When Li₃NdEr₂Se₆ (C2/m) is calculated with hybrid DFT (HSE06) (remark: 4f levels left out), the calculated least direct gap is 2.89 eV.
We ran r2SCAN+rVV10 on Fr₂ReBr₆ (Fm-3m) and found that its sizes of spin moments (with spin-orbit coupling, Re) is 1.93 μB.
When Mg₃Sn(CO₃)₄ (R32) is calculated with DFT (r2SCAN), the field gradient Vzz (Mg) is 0.38 ×10²¹ V/m², the field gradient's asymmetry (Mg) is 0.13, the quadrupole coupling size (Mg) is 1.83 MHz, the highest NQR line (Mg) is 0.547 MHz, the field gradient Vzz (Sn) is -4.18 ×10²¹ V/m² and the field gradient's asymmetry (Sn) is 0.00.
When FrSeO2Cl (P21/m) is calculated with r2SCAN+rVV10 shifted to the HSE06 gap, the refractive index at long wavelengths is 1.88, the electronic permittivity is 3.54, the refractive index at 589 nm is 1.99, the birefringence at long wavelengths is 0.411, the birefringence at 589 nm is 0.607 and the onset of direct absorption at 1 per μm is 3.17 eV.
When C17H19NO2 (Cc) is calculated with r2SCAN+rVV10, the electrons per atom (filled shells, C 2p) is 2.8, the band centre from the valence band top (filled shells, C 2p) is -4.87 eV, the electrons per atom (filled shells, H 1s) is 0.7, the band centre from the valence band top (filled shells, H 1s) is -5.61 eV, the electrons per atom (filled shells, O 2p) is 4.6 and the band centre from the valence band top (filled shells, O 2p) is -4.25 eV.
When Li₂SnSe₃·7H₂O (P-1) is calculated with r2SCAN+rVV10, the mean Bader basin volume (Li) is 3.1 Å³, the mean Bader basin volume (Sn) is 21.6 Å³, the mean Bader basin volume (O) is 20.0 Å³, the mean Bader basin volume (H) is 2.3 Å³ and the mean Bader basin volume (Se) is 38.9 Å³.
When Fr2TlAgI6 (Fm-3m) is calculated with r2SCAN+rVV10, the formation energy is -0.92 eV/atom.
When YICl (C2/m) is calculated with r2SCAN+rVV10, the electrons per atom (filled shells, Y 4d) is 1.9, the band centre from the valence band top (filled shells, Y 4d) is -3.03 eV, the electrons per atom (filled shells, I 5p) is 5.2, the band centre from the valence band top (filled shells, I 5p) is -3.90 eV, the electrons per atom (filled shells, Cl 3p) is 5.4 and the band centre from the valence band top (filled shells, Cl 3p) is -5.61 eV.
We ran DFT (r2SCAN) on HfCoRhCu (Pmmm) and found that its quadrupole coupling size (Cu) is 12.7 MHz and its highest NQR line (Cu) is 6.78 MHz.
When Ni7PdPt3 (P1) is calculated with DFT (r2SCAN), the states at the Fermi level per eV per atom of its element (Ni 3d) is 1.26, the states at the Fermi level per eV per atom of its element (Pd 4d) is 0.65 and the states at the Fermi level per eV per atom of its element (Pt 5d) is 0.56.
We ran DFT (r2SCAN) on SrCu3Zn (Imma) and found that its mean Bader basin volume (Sr) is 20.2 Å³, its mean Bader basin volume (Cu) is 18.1 Å³ and its mean Bader basin volume (Zn) is 19.8 Å³.
When C₁₃H₁₃NO₃ (P2₁) is calculated with r2SCAN+rVV10 shifted to the HSE06 gap, the onset of direct absorption at 1 per μm is 4.44 eV, the calculated onset above band gap is 0.26 eV, the onset of direct absorption at 10 per μm is 5.16 eV, the direct absorption at 589 nm is 0.00 per μm and the efficiency of an ideal solar cell 0.5 μm thick by direct absorption is 0.0 %.
When Na3Eu3AlP4 (P63mc) is calculated with DFT (r2SCAN), the spin polarisation of current is 100 %.
We ran DFT (r2SCAN) on Sc₂PdAu (Fm-3m) and found that its mean Bader basin volume (Sc) is 10.9 Å³, its mean Bader basin volume (Pd) is 24.9 Å³ and its mean Bader basin volume (Au) is 27.8 Å³.
We ran DFT (r2SCAN) on Rb₃TiF₈ (Cmcm) and found that its electron density of states mass is 23 m_e, its effective density of conduction states at 300 K is 2.9e+21 per cm³, its distance to the next conduction band of its spin is 0.00 eV, its distance to the conduction bottom of the other spin is 2.50 eV, its hole mass is 18 m_e and its hole density of states mass is 9.8 m_e.
When SrPdGa11 (C2/m) is calculated with DFT (r2SCAN), the width of hyperbolic range is 0.00 eV and the mean interband ε2 from 800 to 2500 nm is 85.